Calculated properties

Crystal & Space group & System & Theory & Remark & Result \\
\hline
SnGe & P63mc & -1.6% uniaxial strain along [11-20] & GFN1-xTB (tight binding) & without LO-TO splitting & highest-frequency Γ mode without LO–TO splitting 239 cm-1 \\
ordered In$_{0.5}$Ga$_{0.5}$Se & - & sheet, +4% equibiaxial in-plane strain & PBE+D3(BJ) & - & strain energy per atom 22.19 meV per atom; average in-plane stress (tensile positive) 2.536 N/m \\
monoclinic IrPt & C2/m & pressurized to 4 GPa & PBE & - & unit-cell edge length a 9.123 Å; unit-cell edge length b 2.770 Å; c lattice constant 4.777 Å; density 21.64 g/cm3; mean NN distance 2.698 Å; smallest first-neighbour distance of platinum 2.717 Å \\
rhombohedral Cs$_6$OBr$_4$ & R-3c & - & PBEsol & - & conduction-band effective mass 0.36 m₀ \\
SnWO5 & Pmm2 & - & PBE & - & average volume per atom 13.4 Å³/atom \\
orthorhombic InFeNP & Pmm2 & +3% biaxial (001) strain at constant perpendicular cell length & WC & - & average DOS within approximately ±0.2 eV of the Fermi level 0.608 states/eV per atom; average band velocity magnitude at E$_F$ 3.379 10⁵ m/s \\
BaMnPb2 & I4/mmm & - & PBE & not the ground state & average volume per atom 33.4 Å³/atom \\
Ga$_4$SSe$_2$Te$_3$ & - & sheet & PBE & doubtful & electron affinity χ 4.15 eV \\
NiAs-type titanium monoarsenide & - & starting prototype: NiAs & r²SCAN & - & B$_0$ 126 GPa \\
hexagonal NaZn$_3$Al & P6/mmm & - & PET-MAD-S 1.6 (machine-learned potential) & - & elastic stiffness constant C$_{44}$ 10.14 GPa; Poisson's ratio (Voigt–Reuss–Hill average) 0.353; longitudinal acoustic velocity (polycrystalline average) 4.150 km/s; transverse elastic wave velocity in the polycrystal 1.977 km/s; Θ$_D$ (elastic) 256.1 K \\
trigonal Li$_2$MnN$_2$ & P-3m1 & [1-100] axis strained by +1.5%, remaining dimensions unchanged & PET-OMat-S (machine-learned potential) & - & lowest optical phonon frequency at Γ (imaginary shown as negative) 280.2 cm-1 \\
tetragonal CeAg2Ga2 & I4/mmm & - & PET-OMat-S (machine-learned potential) & - & average volume per atom 20.9 Å³/atom \\